[LAK] TiTaAl6 (P4/mmm): density of states within about 0.4 eV of the Fermi level = 0.280 states/eV per atom
[revTPSS] tetragonal ordered Hf₀.₅Ti₀.₅N (P4/mmm), neutral V_Ti center, 32 atoms per supercell: density of states within about 0.4 eV of the Fermi level = 0.381 states/eV per atom
[DFT-LDA] rhombohedral CdPbTe₂ (R3̄m), neutral Te_Cd center, 28 atoms per supercell: density of states within about 0.4 eV of the Fermi level = 0.274 states/eV per atom
[DFT (PBE)] A15 AlMo₃, Ag_Al center, substituted fraction x = 1/8: density of states within about 0.4 eV of the Fermi level = 0.479 states/eV per atom
[r2SCAN meta-GGA] LaRuSi (P4/nmm), Sb substituting for Si, 1 in 8: density of states within about 0.4 eV of the Fermi level = 0.627 states/eV per atom
[PBE+D3(BJ)] VSeTe (P-6m2): density of states within about 0.4 eV of the Fermi level = 0.641 states/eV per atom, spin polarisation near the Fermi level = -22.40 %, largest spin moment on one atom = 0.791 μB
[DFT (PBEsol)] trigonal Zr₂CN (P3̄m1), neutral V_C center (site 1 of 2), 36 atoms per supercell: density of states within about 0.4 eV of the Fermi level = 0.275 states/eV per atom
[AM05] trigonal PbSi₂Ge₃ (P3m1), neutral Ge_Pb center, 24 atoms per supercell: density of states within about 0.4 eV of the Fermi level = 0.144 states/eV per atom
[DFT (PBEsol)] orthorhombic SnPt₃ (Cmmm), Bi_Sn center, -1.5% biaxial strain in the (110) plane, 1/8 doping: density of states within about 0.4 eV of the Fermi level = 0.368 states/eV per atom
[rev-vdW-DF2] Ru2Cl3Br3 (Amm2), neutral Ru-on-Cl antisite (site 1 of 2), 32-atom cell: density of states within about 0.4 eV of the Fermi level = 0.693 states/eV per atom
[DFT (PBEsol)] orthorhombic NiIrCoRuSi₈ (Pmm2): density of states within about 0.4 eV of the Fermi level = 0.357 states/eV per atom, highest zone-centre vibration of the computed cell = 391.9 cm⁻¹
[SCAN] tetragonal AuPt (P4/mmm) (remark: doubtful): density of states within about 0.4 eV of the Fermi level = 0.731 states/eV per atom